| Formula | Space group | Case | Functional | Remark | Result |
|---|---|---|---|---|---|
| Hf1 S6 Sn1 Zr1 | No. 156 | - | r²SCAN | - | mass density 4.992 g/cm³; average nearest-neighbor distance 2.645 Å; lattice parameter a 4.401 Å; lattice constant c 11.52 Å; d_avg (S site to first-shell neighbours) 2.966 Å |
| Ge1 Te3 Tl1 | No. 11 | P = 1 GPa | r²SCAN | doubtful: the cells may differ in a second way, such as a distortion that only some of them made, so their differences needn't come from the stated change | mass density 7.257 g/cm³; average nearest-neighbor distance 2.998 Å; minimum first-shell distance around Te 2.857 Å; longest center-to-vertex distance in the Te coordination polyhedron 3.641 Å; volumetric change -5.077 % |
| Al1 Ni1 Ru1 | No. 63 | - | GGA-PBEsol | - | mass density 8.245 g/cm³; average nearest-neighbor distance 2.567 Å; lattice parameter a 3.604 Å; length of lattice vector b 11.08 Å; lattice constant c 3.767 Å; Ni-site bond length averaged over the 14 nearest neighbours 2.750 Å |
| Au1 In1 Ni2 | No. 216 | - | r²SCAN | - | mass density 12.11 g/cm³; average nearest-neighbor distance 2.673 Å; lattice parameter a 6.174 Å; In-site bond length averaged over the 8 nearest neighbours 2.673 Å |